| Crystal | Case | Method | Remark | Result |
|---|---|---|---|---|
| hydroxylated α-cristobalite SiO2(101) with 4.9 single silanols per nm² | reaction O-HfCl3* + glycol → O-HfCl2(OCH2CH2OH)* + HCl (co-reactant's ligand exchange; following O-H* + HfCl4 → O-HfCl3* + HCl; the grafted Hf is bonded to one O and one OH of the surface), 1.63 nm² slab cell | r2SCAN+rVV10 | not checked against measurements | E_ads before reaction (negative = bound) -1.60 eV; reaction energy ΔE, separated reactants → separated products -0.41 eV; reaction energy from separated reactants to separated products, best site found -0.69 eV; ΔE_rxn from the separated reactants to the adsorbed products, prior to desorption -0.87 eV; desorption energy of the gas-phase product 0.46 eV |
| Si(111), with one H on each top Si atom | etch step (*Si)3SiF + HF(g) → (*Si)2SiF2 + *SiH (HF breaking the Si-Si back bond), 1.15 nm² cell | rev-vdW-DF2//r2SCAN+rVV10 | not checked against measurements | E_ads before reaction (negative = bound) -0.27 eV; E(product) − E(separated reactants) -0.51 eV |
| otherwise H-covered Ge(001)-2×1 | reaction SiH3CH3(g) → SiH2CH3* + H* (dissociative adsorption) at the two atoms of one dimer (bare Ge and bare Ge), 2.56 nm² cell | r2SCAN+rVV10 | not checked against measurements | E_ads before reaction (negative = bound) -0.49 eV; energy of the product relative to the separated reactants -1.75 eV |
| (0001)-oriented β-Si3N4 covered by NH2 and NH species at respective areal densities of 6.0 and 6.0 per nm² | etch step (*N)2GeF2 + H2O(g) → (*N)GeF2(OH) + *NH (H2O breaking the Ge-N back bond; once the site has reacted with 1 HF; Ge in place of the reacting Si atom; the site also has a dative bond to *NH2), periodic slab with a lateral area of 1.50 nm² | rev-vdW-DF2//r2SCAN+rVV10 | not checked against measurements | adsorption energy E_ads before reaction (negative = exothermic) -0.60 eV; E(product) − E(separated reactants) -0.30 eV |
| bare GaN(11-20) | reaction NH3(g) → NH2* + H* (dissociative adsorption; NH2 goes to the Ga atom and H to the N atom) at two bonded surface atoms (bare Ga and bare N), 1.14 nm² slab cell | r2SCAN+rVV10 | not checked against measurements | E_ads before reaction (negative = bound) -1.77 eV; energy of the product relative to the separated reactants -1.39 eV |
| Si0.5Ge0.5(100)-(2×1) slab with every dimer atom bonded to a single Cl | etch step Cl2(g) → Cl (held as an anion, near the surface but with no covalent bond to it) + Cl (on the site's own Ge and its neighbour Si), with the surface's Ge-Si (the named bond) parted (the first reaction of Cl2 near the Ge-Si dimer bond of (*Si)2(*SiCl)GeCl), site with one Si atom initially bonded to one Cl (2.04 Å) and three Ge (2.38, 2.39, 2.46 Å), 1.22 nm² surface cell | rev-vdW-DF2//r2SCAN+rVV10 | not checked against measurements; one random arrangement of the alloy | E_ads before reaction (negative = bound) -0.19 eV; E(product) − E(separated reactants) -0.25 eV |
| hydroxylated monoclinic HfO2(-111) with 2.3 terminal and 2.3 bridging OH/nm² | reaction O-H* + HfBr4 → O-HfBr3* + HBr (first ligand exchange), 1.31 nm² slab cell | r2SCAN+rVV10 | not checked against measurements | E_ads before reaction (negative = bound) -2.83 eV |
| H-terminated InN(0001) apart from the reaction site | reaction GaH(g) + NH2* → NH(GaH2)* (insertion in a surface bond) at a surface In atom, θ_H = 0.75 ML, neighbouring In site occupied by H, cell area 1.30 nm² | rev-vdW-DF2//r2SCAN+rVV10 | not checked against measurements; the surface rearranged as it relaxed | E_ads before reaction (negative = bound) -2.55 eV; energy of the product relative to the separated reactants -1.37 eV |